Calculated properties

Formula, Space group, Method, Result
C5H4O2N2, "P21, monoclinic", r2SCAN+rVV10, electron density-of-states effective mass 13 m_0; NC (300 K) 1.2e+21 per cm³; splitting between the lowest and second-lowest conduction bands 0.00 eV; mh 3.4 m_0; hole density-of-states effective mass 5.3 m_0; effective density of states in the valence band at room temperature 3e+20 per cm³
Nb2ZnIn, I4/mmm, DFT-r2SCAN, "abs. cross section per particle volume (small sphere in water, 400–700 nm) 12 μm²/μm³; abs. cross section per particle volume (small sphere in water, 700–1350 nm) 6.1 μm²/μm³"